When an ordered alloy formed by replacing 1 out of every 16 Si atoms with Bi in silicon (Si) (Fd$\bar{3}$m) (charge-neutral Si$_{15}$Bi cell with F$\bar{4}$3m symmetry) is calculated with DFT-r2SCAN (remark: good to about 1 Å³), the ΔV per Bi atom vs. the undoped host is 14.5 Å3. We ran HSE06 ΔSCF on r2SCAN+rVV10 geometries on a C atom (bonded to 3 H and N; one of 2 alike) of intact adsorbed HNMe2 on hydroxylated monoclinic HfO2(001), with 7.6 bridging OH per nm² (coverage 0.95 per nm²) (remark: not checked against measurements) and found that its C 1s CLS referenced to C bonded to 3 H and N in free HNMe2 molecule is -0.77 eV. When an O vacancy with one H 3.7 Å away (charge 0; as H on metal; the missing O was bonded to 1 In and 2 Ga; the metals nearest to the vacant site are In at 1.7 Å, Ga at 1.8 Å, In at 2.7 Å, Ga at 2.8 Å and Ga at 3.2 Å) in a-In–Ga–Zn–O with cation ratio In:Ga:Zn = 1:2:1 is calculated with DFT-HSE06 (remark: not checked against measurements; a learned potential made the glass; it may ionize in a larger cell), the relative energy E$_{rel}$ (zero at the mean of the two neighboring charge states, positive for a never-stable form) is 1.04 eV. When Pd diffusing by the vacancy mechanism in purple plague (AuAl$_2$) (Fm$\bar{3}$m) (substitutional on the Al site, paired with V_Al) is calculated with RPBE on r2SCAN geometries (remark: not checked against measurements; activation energies built on it missed their lab check), the activation energy for migration in three dimensions is 1.08 eV and the energy of the highest solute–vacancy exchange transition state above the lowest-energy solute–vacancy pair is 1.08 eV. When the N$_{\mathrm{O}}$–N$_{\mathrm{O}}$ complex in tetragonal rutile tin dioxide (q = -1, S = 1/2, approximate Cs symmetry) is calculated with DFT-HSE06, the net spin magnetization summed over all N sites is 0.96 electrons, the net spin magnetization summed over all O sites is 0.05 electrons and the net spin magnetization summed over all Sn sites is -0.02 electrons. We ran r2SCAN+rVV10 on single Zr atom on suspended single-layer 1T-ZrS$_2$ with one V_S in the top face (adatom site after deposition from below) (remark: this method missed its lab check) and found that its z coordinate relative to the sheet's mid-plane is -2.25 Å. When WCl$_5$ on an isolated monolayer of WS$_2$ (0.72 intact molecules per nm²) is calculated with r2SCAN+rVV10, the d$_{min}$(Cl_ads···S_surf), nonbonded is 3.53 Å and the maximum change in W–Cl bond length upon adsorption is 0.004 Å. When the Pd$_{\mathrm{Ge}}$ defect in rutile germanium dioxide (P4$_2$/mnm) (charge -1, spin 1/2, about C2h symmetry, nucleus: Pd with 6 O at 1.97 to 2.08 Å, part of the defect and with the most spin) is calculated with DFT-HSE06 (remark: transition-metal guests' couplings missed their lab check; the orbital term is left out, and may be large), the b(¹⁰⁵Pd) [A∥ = a + 2b] is -41.7 MHz. We ran PBEsol + harmonic transition-state theory on rescaled r2SCAN geometries and vibrations on Br diffusing interstitially in trinickel aluminide (Ni$_3$Al) (Pm$\bar{3}$m) (Br kicks out Ni and occupies its site during migration, P_Br$_2$ = 1 bar, extrapolated from infinite dilution, ignoring compound phases) (remark: not checked against measurements; run without spin, though r2SCAN would give the crystal moments; the small cell strains the interstitial, raising its energy; the small cell strains the saddle, raising its energy) and found that its base-10 logarithm of the permeability in atoms per meter per second at 100 °C is -64.2, its base-10 logarithm of the permeability in atoms per meter per second at 400 °C is -27.9 and its base-10 logarithm of the permeability in atoms per meter per second at 800 °C is -11.0. When Ga on Hf's site next to Ta on Hf's site in HfZrO4 (Pc) (an ordered alloy, in its lowest form at each charge) is calculated with DFT-HSE06 (remark: the supercell may bias an open shell's anisotropy; not checked against measurements), the lowest principal elastic dipole moment at charge -1 and E$_F$ = E$_v$ (positive sign: defect expands the lattice) is -5.1 eV, the elastic dipole P$_{mid}$ (intermediate eigenvalue, positive for outward expansion of the crystal), charge -1, E$_F$ = VBM is -4.1 eV and the highest elastic dipole principal value for the defect with charge -1, Fermi level at the top of the valence band (expansion positive) is 2.7 eV. We ran r2SCAN on HSE06 geometries on the Ga$_{\mathrm{Al}}$–C$_{\mathrm{O}}$ complex in corundum (alumina) (charge -1, spin 1/2, about C1 symmetry, nucleus: O with 3 Al at 1.85 to 1.93 Å and 1 Ga at 1.94 Å, 3.01 Å from the atom with the most spin) and found that its ¹⁷O quadrupole coupling constant is 2.22 MHz and its spin density integrated over the atom's Voronoi cell is 0.015 electrons. We ran r2SCAN+rVV10 on the reaction AsH3(g) → AsH2* + H* (dissociative adsorption; AsH2 goes to the Ga atom and H to the Sb atom) at two bonded surface atoms (bare Ga and bare Sb) on clean GaAs(110) (1.35 nm² cell) (remark: this method missed its lab check on barriers) and found that its transition-state energy relative to the adsorbed state is 1.13 eV, its ΔE$_{TS}$ with reactants at infinite separation as reference is 0.46 eV and its activation energy of the reverse reaction is 0.56 eV. We ran PBEsol ΔSCF on r2SCAN+rVV10 geometries on a C atom (bonded to H and 2 C, and to Ru of the surface; one of 5 alike) of intact adsorbed NiCp2 on clean (110)-oriented RuAl surface (1.00 nm⁻² coverage) (remark: not checked against measurements; partly dissociated, with a bond stretched by over 18%) and found that its XPS chemical shift of C 1s vs. C bonded to 4 H in CH$_4$(g) (adsorbate-free surface work function added) is -1.90 eV. When an ordered monolayer of the thiol C6H6S (R-SH → RS* + ½ H2, R = phenyl) on adsorbate-free Ni(111) surface (packing density 4.81 molecules/nm², 2 per supercell) is calculated with rev-vdW-DF2, the ⟨N$_{bonds}$⟩ (molecule–surface) is 3 per molecule and the average adsorbate–substrate bond length d(S–Ni) is 2.20 Å. When aqueous [WO3(C2H4NO2)(C2H5NO2)]⁻ (distorted octahedral, singlet, ligand bound by 1 amine N and 2 carboxyl O, protonated at amine N; ligand, in any protonation state: glycinate) is calculated with B3LYP-D4/C-PCM with no outer waters, the min. W–O bond length (ligand carboxyl O) is 2.152 Å, the longest bond distance between W and a carboxyl O of the ligand is 2.299 Å, the W–N(amine) bond length is 2.337 Å, the shortest W=O bond length is 1.760 Å and the maximum W=O distance is 1.794 Å. We ran HSE06 on r2SCAN geometries on an In atom (bonded to 5 O and 1 H; to 5 O without the defect; 2.04 Å from the defect) at an O vacancy holding one H (charge -1; as H on metal; the missing O was bonded to 4 In; nearest metals In at 1.7 Å, In at 2.4 Å, In at 2.5 Å, In at 2.5 Å and Zn at 2.8 Å) in amorphous In-Zn-O with In:Zn = 2:1 (remark: such values missed their lab check, which had only other elements; a learned potential made the glass; it may ionize in a larger cell; metals trap two of the electrons, and in HSE06 such forms are almost never as stable as charge +1; includes a lasting rearrangement of the glass) and found that its quadrupole coupling constant C_Q of ¹¹⁵In is 322 MHz. We ran r2SCAN+rVV10 on a shorted capacitor of wurtzite Al0.67Sc0.33N (0001) on Al(111) and under Ru(0001) (8 cation planes thick, ordered alloy with zigzag chains of the rarer cation, fcc Al and hcp Ru strained to fit the film, abrupt single-domain model, polarized away from the top interface, at the interface that the polarization points toward) (remark: not checked against measurements) and found that its d$_{int}$ (last cation plane of the film to first plane of the electrode) is 2.70 Å, its corrugation of the electrode plane nearest the film is 0.03 Å, its QTAIM charge per unit area on the closer half of the electrode is -2.93 e/nm², its mean Bader charge on the outermost nitrogen atoms of the film is -2.24 e and its maximum protrusion of film nitrogen beyond the film's outermost cations is -0.51 Å. When a Zn atom (bonded to 4 O; 3.90 Å from the defect) at interstitial H (charge -1; as H on metal; nearest metals Zn at 1.7 Å, Zn at 1.8 Å, Zn at 2.8 Å, Zn at 3.3 Å and Zn at 3.4 Å) in amorphous Ga-Zn oxide (Ga:Zn = 1:5) is calculated with HSE06 on r2SCAN geometries (remark: such values missed their lab check; a learned potential made the glass; usually not the lowest form at this charge), the ⁶⁷Zn C_Q is -26.4 MHz. We ran DFT-r2SCAN on the neutral V$_{\mathrm{Zr}}$ defect in zirconium disilicide (ZrSi$_2$) (Cmcm) (chemical potentials bounded by the elemental phases or spontaneous vacancy formation, competing compounds not considered) (remark: not checked against measurements) and found that its Zr-rich formation energy is 3.19 eV and its Si-rich formation energy is 1.60 eV. We ran DFT-r2SCAN on In impurity at the coincidence interface of (110)-oriented Mo and (0001)-oriented Ru (solute replacing Mo at its most open site, area per solute 1.05 nm², 15:16 surface unit-cell matching, misorientation 24.7°, Ru ε = 3% / 0.9%) (remark: not checked against measurements; an idealized interface, with no sites tried inside the Ru) and found that its dopant or impurity segregation energy, bulk Mo substitutional site as zero (negative if trapped) is -0.40 eV. We ran harmonic transition-state theory on RPBE//rev-vdW-DF2 on the reaction Si3H8* → SiH3SiH2* + SiH3* on Si-terminated IrSi(011) (axes b < a < c) precovered with 7.6 Si per nm² (surface cell area 1.57 nm²) and found that its base-10 logarithm of the per-site reverse rate constant in s⁻¹ at 300 °C and unit coverages is -2.8 and its common logarithm of the reaction probability per molecule striking the surface from the gas at 300 °C is -14.1. When interstitial hydrogen in amorphous indium silicon oxide (In:Si = 5:1) (+1 charge state, OH with O bonded to In×2 (2.12/2.17 Å), d(H···O) = 1.74 Å to the next O) is calculated with DFT-r2SCAN (remark: a learned potential made the glass; this method's wavenumbers just missed their lab check), the harmonic ν(O-H) is 3153 cm⁻¹. When the reaction Ni(CH2CHCH2)(Cp)* → Ni(CH2CHCH2)* + (Cp)* on Ni/Si-terminated NiSi(111) precovered with 3.5 CH3 per nm² (surface cell area 1.16 nm²) is calculated with RPBE//rev-vdW-DF2 (remark: the barrier may be far too high, as the path may not begin at the reactant's lowest pose; the layer rearranges into a higher form than its reference, and a lower one may exist), the TS energy vs. gas-phase reactant is 1.67 eV. We ran DFT-HSE06 on interstitial oxygen near the interface between HfSiO$_4$ and Si(001) (d = 0.5 Å into Si, interface 2, lower Si (001)/HfSiO$_4$, q = +2: bonded to 3 Si, q = -2: bonded to 2 Si) (remark: one site in one model; a metastable level; its rebonding leaves an atom further out short of a bond; this method missed its lab check) and found that its (-1/-2) charge transition level above the Si VBM is 0.96 eV, its energy from the -1/-2 defect level up to the conduction band minimum of silicon is 0.16 eV, its -1/-2 trap level above the valence band edge of amorphous HfSiO$_4$ is 4.30 eV and its trap depth below the conduction band of amorphous HfSiO$_4$, -1/-2 transition is 1.60 eV. We ran TASK on r2SCAN geometries on heavily zinc-doped 3C-SiC (F-43m) with 1.56% silicon-site substitution (7.6×10²⁰ cm⁻³) (periodically repeated neutral dopants, lattice constants fixed at the undoped r2SCAN values, no SOC) (remark: not checked against measurements; the valence band edge is ill-defined) and found that its computed ⟨E$_{IB}$⟩ − E$_V$ of the lowest minority-spin gap impurity band is 0.13 eV, its computed onset of the lowest minority-spin impurity band in the gap relative to E$_{VBM}$ is -0.07 eV, its computed top of the lowest minority-spin impurity-derived gap band above E$_v$ is 0.59 eV, its filling of the lowest minority-spin dopant-induced band in the energy gap is 92 %, its share on Zn of the lowest minority-spin impurity band in the gap is 17 % and its weight of the lowest minority-spin in-gap impurity band on the atoms neighboring Zn is 40 %. We ran rev-vdW-DF2 on r2SCAN+rVV10 geometries on one CO molecule on an unsupported monolayer of h-BN perforated by an 16-atom pore with the four-ring pyrene geometry and 10 singly H-capped rim atoms (two-sided asymmetry of the relaxed defect, with one side defined as upper) (remark: r2SCAN+rVV10 missed its lab check on the few such cases measured) and found that its signed depth of the upper-side physisorption well (negative if bound) is -0.149 eV. We ran ωB97M-V//ωB97X-D3(BJ) on the gas-phase formation of Si(OH)$_4$ and CH$_3$OH from Si(OCH$_3$)(OH)$_3$ and H$_2$O by protonolysis and found that its Eckart transmission coefficient for the highest-energy transition state at 100 °C is 1.7, its Eckart transmission coefficient for the highest-energy transition state at 200 °C is 1.4, its Eckart transmission coefficient for the highest-energy transition state at 300 °C is 1.2 and its Eckart transmission coefficient for the highest-energy transition state at 400 °C is 1.2. When an O vacancy with added 2 H near the interface of Al$_2$O$_3$ on 4H-SiC(0001) (a-Al$_2$O$_3$, 0.8 Å from interface 1 with the Si-terminated (0001) face of 4H-SiC) is calculated with TASK (remark: one site in one model; the same calculation in HSE06 missed its lab check), the E$_t$ − E$_v$ (+2/0), 4H-SiC is 1.50 eV. When the reaction Ga(C2H5)3(g) → Ga(C2H5)2* + C2H5* (dissociative adsorption; Ga(C2H5)2 goes to the As atom and C2H5 to the Ga atom) at two bonded surface atoms (bare Ga and bare As) on clean GaAs(111)A-2×2 (1.66 nm² cell) is calculated with r2SCAN+rVV10, the ZPE correction to the activation barrier, relative to the adsorbed state is 0.01 eV, the ZPE(TS) − ZPE(separated reactants) is 0.00 eV, the zero-point vibrational contribution to ΔE$_{ads}$ in the pre-reaction state is -0.01 eV and the ZPE contribution to the overall reaction energy, from the separated reactants to the product is 0.03 eV. We ran RPBE ΔSCF on r2SCAN+rVV10 geometries on a surface W atom (bonded to O and 10 W, and to C of the adsorbate; 1.1 Å below the adsorbate-free surface's top heavy atom) beside the adsorbed product of the step ZnEt2 → ZnEt* + Et* on half-monolayer (2×1) phase of O in triply coordinated sites on W(110) (0.88 nm⁻² coverage) (remark: its lab check passed, but had no case like this; the product may have lower forms) and found that its binding energy of the W 4f7/2 photoemission line (zero at the Fermi level, calibrated using one measured line) is 31.56 eV and its W 4f7/2 chemical shift referenced to the substrate's own W 4f7/2 line is 0.17 eV. We ran optB88-vdW//rev-vdW-DF2 on CH$_3$OH* dissociation to CH$_3$O* and H* on C54-phase TiSi$_2$(131) with mixed Si/Ti termination (indexed with a < b < c) (remark: the same calculation in rev-vdW-DF2 missed its lab check) and found that its reaction barrier measured from the adsorbed reactant is 0.47 eV and its TS energy vs. gas-phase reactant is -0.90 eV. When a surface Al atom (bonded to 3 N, and to Cl of the adsorbate; 1.7 Å below the adsorbate-free surface's top heavy atom) beside intact adsorbed HCl on (0001) surface of AlN with three fluorine atoms for every four outermost aluminum atoms (1.00 nm⁻² coverage) is calculated with HSE06 ΔSCF on r2SCAN+rVV10 geometries (remark: its lab check passed, but had no case like this; the slab has an unscreened polarization field; the slab's own field lowers the top's lines by roughly 0.55 eV against the substrate's; at best metastable, as a reacted form is lower; a bond of the surface opens), the Al 2p3/2 chemical shift referenced to the substrate's own Al 2p3/2 line is 0.45 eV.